Compound; Case; Functional; Remark; Result
a free-standing (011) film of 8 cation layers cut from polar orthorhombic (Pca21) ZrO2; polar axis c, with 5 H2O taken up on each face per 38 Å² cell; r2SCAN+rVV10; "this method missed its lab check; includes the effect of the field from its faces' net charge; rough, as the bare film leaves this phase"; energy change from the bare film (per H2O taken up, negative if favorable) -1.046 eV
a free-standing (001) film of 6 cation layers cut from polar orthorhombic (Pca21) Hf0.5Zr0.5O2; polar axis c, Hf and Zr in alternate planes, with 1 × (O replaced by NH) on each face per 26 Å² cell, faces named by its polarization as cut; one-shot HSE06 on r2SCAN+rVV10 orbitals and geometries; "not checked against measurements; the film left that phase as it relaxed, and what it became depends on the search; rough, as the bare film leaves this phase"; energy change from the bare film (per O replaced by NH, taking up NH3 and giving off H2O, negative if favorable) 0.920 eV
free-standing HfO2 slab (parent phase: polar orthorhombic Pca21, orientation: (011), cation layers: 8); polar axis c, with 1 × (O replaced by 2 Cl) on each face per 37 Å² cell; LDA on r2SCAN+rVV10 geometries; "not checked against measurements; includes the effect of the field from its faces' net charge; it may have no barrier to the lower form; rough, as the bare film leaves this phase; only metastable"; energy change from the bare film (per O replaced by 2 Cl, taking up HCl and giving off H2O, negative if favorable) -1.616 eV